CaPdGa2 (Cmcm, orthorhombic) was studied in r2SCAN, where its minimum Pd–Ga interatomic distance equals 2.61 Å and its minimum Ca–Pd interatomic distance equals 2.86 Å.
NaCuCrTe3 (P21/m) was studied in r2SCAN+rVV10, where its avg. Bader vol. (Na) equals 10.2 Å3, its avg. Bader vol. (Cu) equals 14.3 Å3, its avg. Bader vol. (Cr) equals 12.0 Å3 and its avg. Bader vol. (Te) equals 38.0 Å3.
Hf2Pt9Ge (P4/mmm, tetragonal) was studied in r2SCAN, where its 4p orbital population per Ge atom (occupied states) equals 2.6 and its DOS-weighted average of E − EF over occupied Ge 4p states equals -5.40 eV.
CaPdGa4 (Pmma, orthorhombic) was studied in r2SCAN, where its D(EF) equals 0.34 per eV per atom.
KFe(HPO3)2 (P63mc, hexagonal) was studied in r2SCAN+U shifted to the HSE06 gap, where its long-wavelength refractive index equals 1.68, its optical dielectric constant equals 2.82, its refractive index at 589 nm equals 1.71, its birefringence in the long-wavelength limit equals 0.064, its birefringence at 589 nm equals 0.075 and its νd equals 27.
Within r2SCAN+rVV10, NaTlPuCl6 (P-31c, trigonal) is found to have a minimum Pu–Cl interatomic distance of 2.61 Å, a minimum Na–Cl interatomic distance of 2.77 Å and a minimum Tl–Cl interatomic distance of 3.13 Å.
CrSn2F11 (Iba2, orthorhombic) was studied in r2SCAN+U, where its average Bader charge of Cr equals 2.13 e, its average Bader charge of Sn equals 2.89 e and its average Bader charge of F equals -0.72 e.
La2CoRhGe4 (Amm2, orthorhombic) was studied in r2SCAN (remark: metallic, and in good metals electrons carry most of the heat), where its K/μ equals 2.02, its longitudinal wave speed cL equals 4.59 km/s, its vt equals 2.51 km/s, its average elastic wave velocity vm equals 2.80 km/s, its TD equals 307 K and its lower limit of lattice thermal conductivity equals 0.73 W/(m K).
HfTiIn2 (P4/mmm) was studied in r2SCAN, where its resistivity–mean free path product along the worst axis equals 35.9 ×10⁻¹⁶ Ω m².
Within r2SCAN, Pd2Pt2Cu (Immm) is found to have an average Bader charge of Pd of 0.06 e, an average Bader charge of Pt of -0.26 e and an average Bader charge of Cu of 0.41 e.
Within r2SCAN, SrPbGeO5 (C2/c, monoclinic) is found to have a Ge-site Vzz of 2.51 ×10²¹ V/m², a (Vxx − Vyy)/Vzz at the Ge site of 0.56, an absolute value of the nuclear quadrupole coupling constant of germanium of 11.9 MHz and a highest pure quadrupole resonance frequency of germanium of 1.93 MHz.
V(PO4)F (vanadium fluorophosphate) (P-1, triclinic) was studied in r2SCAN+U shifted to the HSE06 gap, where its long-wavelength refractive index equals 1.94, its optical dielectric constant equals 3.75, its refractive index at 589 nm equals 2.03, its birefringence in the long-wavelength limit equals 0.254, its birefringence at 589 nm equals 0.300 and its νd equals 11.